Simulation summary

Formula, Case, Method, Remark, C_Q (e²qQ/h) of ¹⁷O [MHz]
"InGaZnO4 (amorphous, quench rate = 270 K/ps)", "O atom (bonded to 1 In and 2 Ga at 1.88 to 2.15 Å), undefected host, quenched structure no. 4", LAK on r²SCAN geometries, "such values missed their lab check; a learned potential made the glass; the sign means little, as η is near 1", 5.00